DFT results

With DD-PBE0 on HSE06 geometries, we obtain for Si on Ga's site next to interstitial F in InGaZnO4 (space group P2/m) (Ga and Zn ordered in rows, charge +1, spin 1/2, about C1 symmetry) (remark: a lower, rearranged state exists) a total spin-up minus spin-down population of the F atoms of 0.03 electrons, a total spin-up minus spin-down population of the Ga atoms of -0.01 electrons, a total spin-up minus spin-down population of the In atoms of 0.00 electrons, a total spin-up minus spin-down population of the O atoms of 0.97 electrons, a total spin-up minus spin-down population of the Si atoms of 0.00 electrons and a total spin-up minus spin-down population of the Zn atoms of 0.01 electrons.
Calculations on interstitial F next to interstitial H in α-quartz SiO2 (space group P3221) (charge +1, spin 1/2, about C1 symmetry) with PBEsol on HSE06 geometries (remark: HSE06, which gave the structure, may spread the hole too far) yield a total spin-up minus spin-down population of the F atoms of 0.16 electrons, a total spin-up minus spin-down population of the H atoms of 0.00 electrons, a total spin-up minus spin-down population of the O atoms of 0.85 electrons and a total spin-up minus spin-down population of the Si atoms of -0.01 electrons.